Simulation summary

Compound; Space group; System; Theory; Remark; Result
Ir3PtP2; I4_1md; -; r2SCAN meta-GGA; -; mean atomic volume 14.4 Å³/atom
CaCo3As8O16; P2/m; -; r2SCAN meta-GGA; -; net magnetic moment μ 0.11 Bohr magnetons per atom
La3MgGa3Ge2O14; P321; -; HSE06 hybrid DFT; -; calculated direct band gap 5.05 eV
Cs2SiCl4; Pnma; -; r²SCAN+rVV10; -; "ρ 3.09 g/cm^3; cohesive energy of the solid 3.42 eV atom⁻¹"
Lu2WO6; P4_2/mnm; -; r2SCAN meta-GGA; -; net magnetic moment μ 0.00 Bohr magnetons per atom
Sn9Sb6OSe2; P1; -; r2SCAN meta-GGA; -; "ρ 5.98 g/cm^3; formation energy ΔEcp relative to the most competing phases 118 meV per atom; cohesive energy of the solid 3.07 eV atom⁻¹; D(EF) 0.22 per eV per atom"
Zn2InAsSe2 (010); Imm2; -; r²SCAN+rVV10; -; IP 5.38 eV
ZrMnAl; Imma; -; r2SCAN meta-GGA; -; "largest atomic magnetic moment 3.42 Bohr magnetons; magnetization 0.53 T; absolute spin polarisation at the Fermi level 25 %; energy by which FM order is favored over the best competing order 8 meV per magnetic atom"
LiScZrSn2Ta2O13; P2_1; -; HSE06 hybrid DFT; -; "calculated direct band gap 5.35 eV; calculated fundamental gap including spin–orbit effects 5.28 eV; ρ 6.81 g/cm^3; formation energy ΔEcp relative to the most competing phases 67 meV per atom"
LiCuMgSnS4; Pc; -; HSE06 hybrid DFT; -; formation enthalpy -0.95 eV atom⁻¹
Nb31C32; Pm-3m; -; DFT (PBEsol); -; "shear modulus of elasticity 207 GPa; tensile modulus 508 GPa"
3R-WS2; R3m; -; vdW-DF3-opt2; -; exfoliation energy per unit area 23.5 meV Å⁻²
SrCu2ZnSe3; Pnma; -; r2SCAN meta-GGA; -; mean atomic volume 21.6 Å³/atom
Cs3LiCu2Te2S; Cmcm; -; r²SCANh; -; formation enthalpy -0.94 eV atom⁻¹
LaNiZn; P-62m; (10-10) surface, no spin; DFT (PBEsol); -; surface energy per unit area 1.15 J m⁻²
CsCuTe; R-3; -; r2SCAN meta-GGA; -; mean atomic volume 37.7 Å³/atom
Sr2AuO2Cl (10-14); R-3m; -; r2SCAN meta-GGA; -; surface energy per unit area 0.54 J m⁻²
TaNb3Fe4Ru4Al4; P-43m; -; r2SCAN meta-GGA; -; "ρ 9.05 g/cm^3; formation energy ΔEcp relative to the most competing phases 39 meV per atom; cohesive energy of the solid 5.82 eV atom⁻¹"
HgB18As4P16; P-42m; -; r2SCAN meta-GGA; -; mean atomic volume 12.9 Å³/atom
SiSe; Pnma; NM calculation; r2SCAN meta-GGA; -; mean atomic volume 23.1 Å³/atom
KY6Si7; Cmcm; -; r2SCAN meta-GGA; -; net magnetic moment μ 0.00 Bohr magnetons per atom
NiPd5Pt2; P4/mmm; -; r2SCAN meta-GGA; -; net magnetic moment μ 0.46 Bohr magnetons per atom
Fe2CoPt; P4/mmm; neutral Fe-site vacancy (V_Fe); r2SCAN meta-GGA; -; total magnetic moment change ΔM upon vacancy formation 3.21 Bohr magnetons
RbCrTe2; R-3m; -; HSE06 hybrid DFT; -; calculated band-gap energy 0.78 eV
Ca10(O2)(PO4)6; P1; -; HSE06 hybrid DFT; -; calculated band-gap energy 4.87 eV
Ca2Zr3Ge4; P4_12_12; -; r2SCAN meta-GGA; -; "shear modulus of elasticity 53 GPa; tensile modulus 134 GPa"
MnAs (100); Fm-3m; slab: large; the study of adsorption in BEEF-vdW (on RPBE's structures); -; BEEF-vdW ensemble spread of the O* binding energy 0.20 eV
CeGaO3; R-3c; -; HSE06 hybrid DFT; the magnetic order is undecided; net magnetic moment μ 0.00 Bohr magnetons per atom
BaMg6Al6Ti2O20; R-3; neutral O-site vacancy (V_O), O-rich; r²SCAN+U; -; formation energy 6.93 eV
Zn2Ti3Nb2N4 (0001); R-3m; -; RPBE; -; "E_ads(O) from RPBE -0.04 eV; CO adsorption energy (RPBE) -0.27 eV; relative adsorption energy Ead(O) − Ead(CO) at the RPBE level 0.23 eV"
MnCu7; Fm-3m; -; r2SCAN meta-GGA; -; B0 149 GPa
Ni4GaGe3; Pm; -; DFT (PBEsol); -; calculated band-gap energy 0.00 eV